{"compound": "Co3MnTe4", "space_group": "P-43m", "method": "r2SCAN", "lattice vibrational free energy at 50 K [meV per atom]": 24, "lattice vibrational free energy at 100 K [meV per atom]": 18, "lattice vibrational free energy at 200 K [meV per atom]": -6, "lattice vibrational free energy at 298 K [meV per atom]": -42, "lattice vibrational free energy at 600 K [meV per atom]": -196, "lattice vibrational free energy at 1000 K [meV per atom]": -460}
{"compound": "Nb3B4", "space_group": "Immm", "method": "r2SCAN", "lattice vibrational free energy at 50 K [meV per atom]": 80, "lattice vibrational free energy at 100 K [meV per atom]": 80, "lattice vibrational free energy at 200 K [meV per atom]": 74, "lattice vibrational free energy at 298 K [meV per atom]": 63, "lattice vibrational free energy at 600 K [meV per atom]": -5, "lattice vibrational free energy at 1000 K [meV per atom]": -150}
{"compound": "Rb2AgAsS4", "space_group": "P-1", "method": "r2SCAN+rVV10", "lattice vibrational free energy at 50 K [meV per atom]": 29, "lattice vibrational free energy at 100 K [meV per atom]": 22, "lattice vibrational free energy at 200 K [meV per atom]": -3, "lattice vibrational free energy at 298 K [meV per atom]": -39, "lattice vibrational free energy at 600 K [meV per atom]": -191, "lattice vibrational free energy at 1000 K [meV per atom]": -452}
{"compound": "Tb(HCO2)3", "space_group": "R3m", "method": "r2SCAN", "lattice vibrational free energy at 50 K [meV per atom]": 156, "lattice vibrational free energy at 100 K [meV per atom]": 155, "lattice vibrational free energy at 200 K [meV per atom]": 147, "lattice vibrational free energy at 298 K [meV per atom]": 134, "lattice vibrational free energy at 600 K [meV per atom]": 69, "lattice vibrational free energy at 1000 K [meV per atom]": -60}
{"compound": "TlSrVO4", "space_group": "P212121", "method": "r2SCAN", "lattice vibrational free energy at 50 K [meV per atom]": 56, "lattice vibrational free energy at 100 K [meV per atom]": 53, "lattice vibrational free energy at 200 K [meV per atom]": 36, "lattice vibrational free energy at 298 K [meV per atom]": 11, "lattice vibrational free energy at 600 K [meV per atom]": -103, "lattice vibrational free energy at 1000 K [meV per atom]": -310}
{"compound": "full-Heusler Ni2NbGa", "method": "r2SCAN", "lattice vibrational free energy at 50 K [meV per atom]": 27, "lattice vibrational free energy at 100 K [meV per atom]": 23, "lattice vibrational free energy at 200 K [meV per atom]": 1, "lattice vibrational free energy at 298 K [meV per atom]": -31, "lattice vibrational free energy at 600 K [meV per atom]": -174, "lattice vibrational free energy at 1000 K [meV per atom]": -424}
{"compound": "RhSb", "space_group": "Pnma", "method": "r2SCAN", "lattice vibrational free energy at 50 K [meV per atom]": 26, "lattice vibrational free energy at 100 K [meV per atom]": 22, "lattice vibrational free energy at 200 K [meV per atom]": 0.0, "lattice vibrational free energy at 298 K [meV per atom]": -32, "lattice vibrational free energy at 600 K [meV per atom]": -176, "lattice vibrational free energy at 1000 K [meV per atom]": -426}
{"compound": "hexagonal praseodymium hydroxide", "method": "r2SCAN", "lattice vibrational free energy at 50 K [meV per atom]": 159, "lattice vibrational free energy at 100 K [meV per atom]": 158, "lattice vibrational free energy at 200 K [meV per atom]": 150, "lattice vibrational free energy at 298 K [meV per atom]": 137, "lattice vibrational free energy at 600 K [meV per atom]": 64, "lattice vibrational free energy at 1000 K [meV per atom]": -79}
{"compound": "La3MnGa5O14", "space_group": "P321", "method": "r2SCAN+U", "lattice vibrational free energy at 50 K [meV per atom]": 65, "lattice vibrational free energy at 100 K [meV per atom]": 63, "lattice vibrational free energy at 200 K [meV per atom]": 53, "lattice vibrational free energy at 298 K [meV per atom]": 35, "lattice vibrational free energy at 600 K [meV per atom]": -56, "lattice vibrational free energy at 1000 K [meV per atom]": -232}
{"compound": "SnSO4", "space_group": "Pnma", "method": "r2SCAN+rVV10", "lattice vibrational free energy at 50 K [meV per atom]": 84, "lattice vibrational free energy at 100 K [meV per atom]": 81, "lattice vibrational free energy at 200 K [meV per atom]": 68, "lattice vibrational free energy at 298 K [meV per atom]": 49, "lattice vibrational free energy at 600 K [meV per atom]": -44, "lattice vibrational free energy at 1000 K [meV per atom]": -218}
{"compound": "ZnF3", "space_group": "R-3c", "method": "r2SCAN", "lattice vibrational free energy at 50 K [meV per atom]": 46, "lattice vibrational free energy at 100 K [meV per atom]": 44, "lattice vibrational free energy at 200 K [meV per atom]": 31, "lattice vibrational free energy at 298 K [meV per atom]": 9, "lattice vibrational free energy at 600 K [meV per atom]": -99, "lattice vibrational free energy at 1000 K [meV per atom]": -300}
{"compound": "scandium selenite", "space_group": "P6_3/m", "method": "r2SCAN", "lattice vibrational free energy at 50 K [meV per atom]": 68, "lattice vibrational free energy at 100 K [meV per atom]": 66, "lattice vibrational free energy at 200 K [meV per atom]": 54, "lattice vibrational free energy at 298 K [meV per atom]": 36, "lattice vibrational free energy at 600 K [meV per atom]": -57, "lattice vibrational free energy at 1000 K [meV per atom]": -235}
{"compound": "Pd25Ge9", "space_group": "P-3", "method": "r2SCAN", "lattice vibrational free energy at 50 K [meV per atom]": 25, "lattice vibrational free energy at 100 K [meV per atom]": 20, "lattice vibrational free energy at 200 K [meV per atom]": -3, "lattice vibrational free energy at 298 K [meV per atom]": -38, "lattice vibrational free energy at 600 K [meV per atom]": -187, "lattice vibrational free energy at 1000 K [meV per atom]": -445}
{"compound": "Li2NiO3", "space_group": "C2/m", "method": "r2SCAN+U", "lattice vibrational free energy at 50 K [meV per atom]": 80, "lattice vibrational free energy at 100 K [meV per atom]": 80, "lattice vibrational free energy at 200 K [meV per atom]": 75, "lattice vibrational free energy at 298 K [meV per atom]": 65, "lattice vibrational free energy at 600 K [meV per atom]": 2, "lattice vibrational free energy at 1000 K [meV per atom]": -138}
{"compound": "CaCu3Co4O12", "space_group": "Im-3", "method": "r2SCAN+U", "lattice vibrational free energy at 50 K [meV per atom]": 76, "lattice vibrational free energy at 100 K [meV per atom]": 75, "lattice vibrational free energy at 200 K [meV per atom]": 69, "lattice vibrational free energy at 298 K [meV per atom]": 57, "lattice vibrational free energy at 600 K [meV per atom]": -15, "lattice vibrational free energy at 1000 K [meV per atom]": -165}
{"compound": "Ti3Ni4Bi2Sb2", "space_group": "I-42m", "method": "r2SCAN", "lattice vibrational free energy at 50 K [meV per atom]": 34, "lattice vibrational free energy at 100 K [meV per atom]": 31, "lattice vibrational free energy at 200 K [meV per atom]": 14, "lattice vibrational free energy at 298 K [meV per atom]": -14, "lattice vibrational free energy at 600 K [meV per atom]": -141, "lattice vibrational free energy at 1000 K [meV per atom]": -368}
{"compound": "Zr5Sn3P", "space_group": "P6_3/mcm", "method": "r2SCAN", "lattice vibrational free energy at 50 K [meV per atom]": 31, "lattice vibrational free energy at 100 K [meV per atom]": 27, "lattice vibrational free energy at 200 K [meV per atom]": 8, "lattice vibrational free energy at 298 K [meV per atom]": -21, "lattice vibrational free energy at 600 K [meV per atom]": -155, "lattice vibrational free energy at 1000 K [meV per atom]": -391}
{"compound": "yttrium oxyorthogermanate", "space_group": "C2/c", "method": "r2SCAN", "lattice vibrational free energy at 50 K [meV per atom]": 66, "lattice vibrational free energy at 100 K [meV per atom]": 65, "lattice vibrational free energy at 200 K [meV per atom]": 55, "lattice vibrational free energy at 298 K [meV per atom]": 38, "lattice vibrational free energy at 600 K [meV per atom]": -51, "lattice vibrational free energy at 1000 K [meV per atom]": -223}
{"compound": "Cs2MnSnTe4", "space_group": "Fddd", "method": "r2SCAN+rVV10", "lattice vibrational free energy at 50 K [meV per atom]": 14, "lattice vibrational free energy at 100 K [meV per atom]": 3, "lattice vibrational free energy at 200 K [meV per atom]": -33, "lattice vibrational free energy at 298 K [meV per atom]": -81, "lattice vibrational free energy at 600 K [meV per atom]": -273, "lattice vibrational free energy at 1000 K [meV per atom]": -587}
{"compound": "Sm2O2Te", "space_group": "I4/mmm", "method": "r2SCAN", "lattice vibrational free energy at 50 K [meV per atom]": 44, "lattice vibrational free energy at 100 K [meV per atom]": 40, "lattice vibrational free energy at 200 K [meV per atom]": 22, "lattice vibrational free energy at 298 K [meV per atom]": -5, "lattice vibrational free energy at 600 K [meV per atom]": -127, "lattice vibrational free energy at 1000 K [meV per atom]": -347}
{"compound": "SrZr4(AsO4)6", "space_group": "R-3", "method": "r2SCAN", "lattice vibrational free energy at 50 K [meV per atom]": 74, "lattice vibrational free energy at 100 K [meV per atom]": 72, "lattice vibrational free energy at 200 K [meV per atom]": 61, "lattice vibrational free energy at 298 K [meV per atom]": 43, "lattice vibrational free energy at 600 K [meV per atom]": -46, "lattice vibrational free energy at 1000 K [meV per atom]": -218}
{"compound": "LiSmO2", "space_group": "P2_1/c", "method": "r2SCAN", "lattice vibrational free energy at 50 K [meV per atom]": 62, "lattice vibrational free energy at 100 K [meV per atom]": 61, "lattice vibrational free energy at 200 K [meV per atom]": 52, "lattice vibrational free energy at 298 K [meV per atom]": 35, "lattice vibrational free energy at 600 K [meV per atom]": -53, "lattice vibrational free energy at 1000 K [meV per atom]": -225}
{"compound": "ZrVP", "space_group": "Pnma", "method": "r2SCAN", "lattice vibrational free energy at 50 K [meV per atom]": 48, "lattice vibrational free energy at 100 K [meV per atom]": 47, "lattice vibrational free energy at 200 K [meV per atom]": 37, "lattice vibrational free energy at 298 K [meV per atom]": 17, "lattice vibrational free energy at 600 K [meV per atom]": -82, "lattice vibrational free energy at 1000 K [meV per atom]": -271}
{"compound": "ScSbTe3", "space_group": "Pnma", "method": "r2SCAN+rVV10", "lattice vibrational free energy at 50 K [meV per atom]": 20, "lattice vibrational free energy at 100 K [meV per atom]": 13, "lattice vibrational free energy at 200 K [meV per atom]": -16, "lattice vibrational free energy at 298 K [meV per atom]": -56, "lattice vibrational free energy at 600 K [meV per atom]": -224, "lattice vibrational free energy at 1000 K [meV per atom]": -506}
{"compound": "Cu2HfTe3", "space_group": "C2/m", "method": "r2SCAN", "lattice vibrational free energy at 50 K [meV per atom]": 21, "lattice vibrational free energy at 100 K [meV per atom]": 15, "lattice vibrational free energy at 200 K [meV per atom]": -11, "lattice vibrational free energy at 298 K [meV per atom]": -48, "lattice vibrational free energy at 600 K [meV per atom]": -208, "lattice vibrational free energy at 1000 K [meV per atom]": -479}
{"compound": "Zn2FeAl3O8", "space_group": "R-3m", "method": "r2SCAN+U", "lattice vibrational free energy at 50 K [meV per atom]": 79, "lattice vibrational free energy at 100 K [meV per atom]": 78, "lattice vibrational free energy at 200 K [meV per atom]": 73, "lattice vibrational free energy at 298 K [meV per atom]": 62, "lattice vibrational free energy at 600 K [meV per atom]": -7, "lattice vibrational free energy at 1000 K [meV per atom]": -152}
{"compound": "Sr2YCu2AlO7", "space_group": "Ima2", "method": "r2SCAN", "lattice vibrational free energy at 50 K [meV per atom]": 59, "lattice vibrational free energy at 100 K [meV per atom]": 57, "lattice vibrational free energy at 200 K [meV per atom]": 47, "lattice vibrational free energy at 298 K [meV per atom]": 28, "lattice vibrational free energy at 600 K [meV per atom]": -68, "lattice vibrational free energy at 1000 K [meV per atom]": -250}
{"compound": "Cs6K3AlSb4", "space_group": "P63/mmc", "method": "r2SCAN+rVV10", "lattice vibrational free energy at 50 K [meV per atom]": 13, "lattice vibrational free energy at 100 K [meV per atom]": 2, "lattice vibrational free energy at 200 K [meV per atom]": -35, "lattice vibrational free energy at 298 K [meV per atom]": -84, "lattice vibrational free energy at 600 K [meV per atom]": -278, "lattice vibrational free energy at 1000 K [meV per atom]": -596}
{"compound": "Y6ZrO12", "space_group": "R-3", "method": "r2SCAN", "lattice vibrational free energy at 50 K [meV per atom]": 59, "lattice vibrational free energy at 100 K [meV per atom]": 57, "lattice vibrational free energy at 200 K [meV per atom]": 48, "lattice vibrational free energy at 298 K [meV per atom]": 31, "lattice vibrational free energy at 600 K [meV per atom]": -58, "lattice vibrational free energy at 1000 K [meV per atom]": -234}
{"compound": "Ba2LaSbO6", "space_group": "C2/m", "method": "r2SCAN", "lattice vibrational free energy at 50 K [meV per atom]": 51, "lattice vibrational free energy at 100 K [meV per atom]": 48, "lattice vibrational free energy at 200 K [meV per atom]": 33, "lattice vibrational free energy at 298 K [meV per atom]": 9, "lattice vibrational free energy at 600 K [meV per atom]": -102, "lattice vibrational free energy at 1000 K [meV per atom]": -306}
{"compound": "ordered BaZr0.5Ti0.5N2", "space_group": "P4mm", "method": "r2SCAN", "lattice vibrational free energy at 50 K [meV per atom]": 57, "lattice vibrational free energy at 100 K [meV per atom]": 54, "lattice vibrational free energy at 200 K [meV per atom]": 42, "lattice vibrational free energy at 298 K [meV per atom]": 20, "lattice vibrational free energy at 600 K [meV per atom]": -82, "lattice vibrational free energy at 1000 K [meV per atom]": -273}
{"compound": "neodymium sulfate", "space_group": "C2/c", "method": "r2SCAN", "lattice vibrational free energy at 50 K [meV per atom]": 92, "lattice vibrational free energy at 100 K [meV per atom]": 90, "lattice vibrational free energy at 200 K [meV per atom]": 80, "lattice vibrational free energy at 298 K [meV per atom]": 63, "lattice vibrational free energy at 600 K [meV per atom]": -18, "lattice vibrational free energy at 1000 K [meV per atom]": -177}